Computed values

compound  symmetry  system  theory  remark  result
wurtzite GaN  P63mc  Al on Ga's site next to Sn on Ga's site, charge +1, atom: Sn with 4 N at 2.04 to 2.05 Å, part of the defect  HSE06 ΔSCF on r2SCAN geometries  such values missed their lab check, which had only other elements  ΔE_B(Sn 3d) relative to Sn_Ga (q = +1) 0.00 eV
HfO2(001) (monoclinic, fluorinated, bridging F: 7.6 nm⁻²)  -  Cl atom (bonded to Ti; Cl-Ti 2.17 Å) of intact adsorbed TiCl4, θ = 0.95 nm⁻²  r2SCAN ΔSCF on r2SCAN+rVV10 geometries  its lab check passed, but had no case like this; one of several forms of this termination; the surface is metastable, as it has a lower form  E_B(Cl 2p3/2) (adsorbate-free surface E_vac = 0, calibrated to one experimental line) 204.77 eV
4H-SiC  P63mc  F on C's site next to vanadium (V, which isn't a vacancy) on Si's site, 4H polytype, charge -1, spin 3/2, on the hexagonal site of Si and the quasi-cubic site of C, about Cs symmetry, nucleus: Si with 4 C at 1.84 to 1.91 Å, 3.17 Å from the atom with the most spin, mean of 2 alike  r2SCAN on HSE06 geometries  the isotropic part lacks core polarization  ²⁹Si Fermi contact term -9.16 MHz; axial spin-dipolar term b of the ²⁹Si A-tensor (A∥ = a_iso + 2b) -0.71 MHz
previously adsorbate-free (111) face of Cu2O loaded with 2.4 HCl per square nanometer  -  in-plane supercell area: 1.24 nm2  r2SCAN+rVV10  a rebuilt layer, which a real surface needn't reach  mean QTAIM (Bader) atomic charge of added Cl bonded to 1 Cu -0.62 e; mean Cl-Cu bond distance for added Cl coordinated to 1 Cu 2.101 Å
amorphous Ga-Zn-O with Ga:Zn = 2:1  -  Ga atom (bonded to 4 O at 1.84 to 1.89 Å), quenched structure 6, no defects  HSE06 on r2SCAN geometries  such values missed their lab check; a learned potential made the glass  ⁷¹Ga C_Q -15.3 MHz
*AlH3Cl + *RuCl3 → *RuHCl3 + *AlH2Cl on the mixed Al/Ru-terminated RuAl(110) surface  -  -  optB88-vdW//rev-vdW-DF2  this method puts whole depositions too far uphill  Δ_rE for separately adsorbed species -1.27 eV
hydroxylated monoclinic ZrO2 (001) facet with 7.5 μ-OH groups per nm²  -  C atom (in C6H18N3Zr; bonded to 3 H and N; one of 6 alike) of the adsorbed product of the step O-H* + Zr(NMe2)4 → O-Zr(NMe2)3* + HNMe2, θ = 0.93 nm⁻²  HSE06 ΔSCF on r2SCAN+rVV10 geometries  its lab check passed, but had no case like this; the product may have lower forms  E_B(C 1s) (adsorbate-free surface E_vac = 0, calibrated to one experimental line) 290.48 eV
Si(100)-(2×1), with one H on each dimer atom  -  reaction Si-H* + PCl3 → Si-PCl2* + HCl (ligand exchange on a hydrogen-ended surface), 1.18 nm² cell  transition-state theory on HSE06-D3(BJ)//r2SCAN+rVV10  not checked against measurements; a lower path may exist  log10(k/s⁻¹) from the adsorbed state at 300 °C -4.0; log10(k/s⁻¹) from the adsorbed state at 400 °C -1.5
Si+Ti co-substituted HfO2 with the tetragonal P42/nmc structure (cation-site fractions: 6.25% Si, 6.25% Ti)  -  fully relaxed, single Hf28Si2Ti2O64 SQS  r2SCAN+rVV10  this method missed its lab check; the polar phase is strongly distorted; the tetragonal cell is distorted, and is tetragonal only on average  relative energy (polar Pca2_1 phase = 0) -24.8 meV per formula unit
electrode reaction [TiF2(OH)2(H2O)2](aq) + e⁻ → [TiF2(OH)2(H2O)2]⁻(aq)  -  -  LC-ωPBE-D3(BJ)/SMD//B3LYP-D4 with no outer waters and a literature proton hydration energy  the same calculation in ωB97M-V/SMD missed its lab check; the method's mean absolute error on like measurements is 0.44 V  standard electrode potential relative to the standard hydrogen electrode (SHE) -0.82 V
alpha-cristobalite SiO2 (101) surface carrying 4.9 × 10¹⁴ single silanols/cm²  -  band of the bend of OH bonded to Hf (the lower in wavenumber of 2 such; one mode per cell) at the reacting site after the step O-Hf(NEtMe)(OH)2* + H2O → O-Hf(OH)3* + HNEtMe (earlier: Hf(NEtMe)4 binds at O-H and loses NEtMe as HNEtMe, then H2O replaces the grafted group's NEtMe with OH, releasing HNEtMe (twice)), slab model with a cell area of 1.6 nm²  r2SCAN+rVV10  such values missed their lab check in r2SCAN+rVV10; the product may have lower forms; less sure, as it couples to atoms that were held  ν̃_harm 627 cm^-1; harmonic frequency with H replaced by D 461 cm^-1
β-Si3N4(0001) with a mixed termination of 6.0 NH and 6.0 F per nm²  -  etch step (*N)2SiF2 + HF(g) + HF(g) → (*N)SiF3 + *NH + HF(g) (HF breaking the Si-N back bond, with a second HF as the proton's relay; once the site has reacted with 1 HF; the site also has a dative bond to *NH2), lateral cell size: 1.50 nm²  rev-vdW-DF2//r2SCAN+rVV10  not checked against measurements  coadsorption energy E_coads of both reactant molecules (negative = bound) -1.05 eV
amorphous Ga-Zn-O with Ga:Zn = 5:1  -  O atom (bonded to 2 Ga and 1 Zn; 3.83 Å from the defect) at an O vacancy (charge 0; the missing O was bonded to 3 Ga; nearest metals Ga at 1.5 Å, Ga at 1.5 Å, Ga at 2.0 Å, Ga at 3.2 Å and Zn at 3.3 Å)  HSE06 on r2SCAN geometries  such values missed their lab check; a learned potential made the glass; the sign means little, as η is near 1  ¹⁷O quadrupolar coupling constant C_Q -5.64 MHz
amorphous InGaZnO4 with 6.9 OH per nm²  -  band of the O-H stretch of OH bonded to Ga and Mo (one mode per cell) at the reacting site before the step O-H* + O-MoO2Cl* → (O)2MoO2* + HCl (earlier: MoO2Cl2 binds at O-H and loses Cl as HCl), 1.2 nm² cell  rev-vdW-DF2  such values missed their lab check in r2SCAN+rVV10; one small patch, and a learned potential made the glass  ν̃_harm 3673 cm^-1
isolated TiO2(101) slab of 6 cation layers cleaved from bulk anatase (I41/amd)  -  2×1 cell, bare, Al–F codoped (1 Al for Ti, 1 F for O) per 39 Å² cell, dopants in the second cation layer  PBEsol on r2SCAN+rVV10 geometries  not checked against measurements  solution energy (taking up corundum and HF and giving off rutile TiO2 and H2O) -0.269 eV per Al; E_vac offset change vs. undoped film (dopant-side face − far face) 0.06 eV
IrAl  Pm-3m  vacancy-mediated migration of silicon, substitutional on the Ir site, paired with V_Ir  PBEsol on r2SCAN geometries  the same calculation in r2SCAN missed its lab check; an upper bound  diffusion activation energy at constant vacancy concentration 3.71 eV
amorphous-phase Ga2O3  -  O atom (bonded to 3 Ga; 2.49 Å from the defect) at an O vacancy holding one H (charge +1; as H on metal; the missing O was bonded to 3 Ga; nearest metals Ga at 1.8 Å, Ga at 2.1 Å, Ga at 2.4 Å, Ga at 3.2 Å and Ga at 3.5 Å)  LAK on r2SCAN geometries  such values missed their lab check; a learned potential made the glass  ¹⁷O quadrupolar coupling constant C_Q 6.15 MHz
reaction MoHCp(CO)3* → MoHCp(CO)2* + CO* on Mo(110) precovered with 11.4 H per nm²  -  periodic surface cell of 1.75 square nanometres  rev-vdW-DF2  this method missed its lab check on clean surfaces' barriers; the saddle has no imaginary mode on a rigid slab; DFT didn't follow the whole path; the saddle is mainly another motion than the bond's breaking  saddle-point energy with respect to the gaseous reactant -4.49 eV; E_TS(covered) − E_TS(clean), both relative to the gas phase 0.95 eV
gaseous Ti(OMe)3(SMe2)  -  name: (dimethyl sulfide)trimethoxotitanium  ωB97M-V//ωB97X-D3(BJ)  not checked against measurements  AEA to a weakly bound anionic complex of fragments 0.05 eV
hydroxylated anatase TiO2(001) at a terminal OH coverage of 4.7 nm⁻²  -  surface Ti atom (bonded to 5 O, and to F of the adsorbate; 1.6 Å below the adsorbate-free surface's top heavy atom) beside intact adsorbed XeF2, θ = 0.78 nm⁻²  PBEsol ΔSCF on r2SCAN+rVV10 geometries  its lab check passed, but had no case like this; the real surface's full reconstruction is left out; its calibration, in a metal, may not carry over; at best metastable, as a reacted form is lower; less sure for a transition metal in a compound  E_B(Ti 2p3/2) (adsorbate-free surface E_vac = 0, calibrated to one experimental line) 462.99 eV
aluminum arsenide (AlAs)  F-43m  struck Al lattice atom, one 17.2 eV recoil event along [1 1 0.17] in a 144-atom cell at 0 K, 4-fold coordinated by As, launched 28° from the vector to a bonded neighbour, initial line of flight passing 0.5 Å from the Al atom 4.0 Å ahead  r2SCAN molecular dynamics  -  potential energy increase ΔU with respect to the ideal lattice after 404.48 fs 9.87 eV
bixbyite indium oxide  -  titanium-for-indium substitution complexed with a carbon-for-oxygen substitution (Ti_{In}–C_{O}), most favourable atomic arrangement for each defect charge  hybrid DFT (HSE06)  the supercell may bias an open shell's anisotropy; not checked against measurements  change in charged-state formation energy at E_F = VBM, q = +2, hydrostatic ΔV/V = -1.5% 4 meV; change in charged-state formation energy at E_F = VBM, q = +2, hydrostatic ΔV/V = +1.5% -10 meV; ΔE_f at -2% biaxial strain in the (001) plane, lowest-energy defect orientation, q = +2, E_F = E_VBM -121 meV; ΔE_f at +2% biaxial strain in the (001) plane, lowest-energy defect orientation, q = +2, E_F = E_VBM -80 meV; strain-induced shift in formation energy for the lowest-energy defect orientation, uniaxial stress along [110], -1% strain, q = +2, E_F = E_VBM -32 meV; strain-induced shift in formation energy for the lowest-energy defect orientation, uniaxial stress along [110], +1% strain, q = +2, E_F = E_VBM -25 meV
alpha-Al2O3  R-3c  C on O's site next to Zr on Al's site, charge 0, spin 1/2, about C1 symmetry, nucleus: O with 4 Al at 1.86 to 1.97 Å, 2.63 Å from the atom with the most spin  hybrid DFT (HSE06)  -  l = 1 component of the spin population in the atom's PAW sphere 0.024 electrons
protolytic elimination of CH4 from Sn(CH3)3(OH) + H2O to form Sn(CH3)2(OH)2 in the gas phase  -  -  ωB97X-D3(BJ)  -  r_Sn–O (new bond in product 1) 1.97 Å; Sn-O Mayer BO (bond formed, product 1) 0.94; q_Sn (Hirshfeld, product 1) 0.66 e; length of the new hydrogen–carbon bond in the second reaction product 1.10 Å; BO_Mayer(H–C) of the new bond in product 2 1.00